aluminum nitride (AlN) (P6_3mc), (01-12) facet, wurtzite structure, 18.3 Å slab, relaxed in the 1×1 cell, a corrugated cut whose sides interlock by 0.61 Å, with N outermost on both sides, on one of the slab's two faces, for the N atom 2.08 Å below the outermost atom; DFT (r2SCAN) (remark: may depend on the slab's thickness); outward displacement from the bulk site: -0.27 Å; lateral displacement from the bulk site: 0.12 Å; Bader charge: -2.28 e; shortest N-Al distance: 1.826 Å; atomic magnetic moment: 0.18 μB
Sb-doped wurtzite AlN with Sb on 33.3% of cation sites, cell and ions relaxed to zero stress, one Al32Sb16N48 SQS cell, single ferroelectric domain; hybrid DFT (HSE06) (remark: the same calculation in r2SCAN+rVV10 missed its lab check; functionals disagree widely); piezoelectric constant d33: 2.7 pm/V; piezoelectric constant d33,f of a clamped film (along c): 2.41 pm/V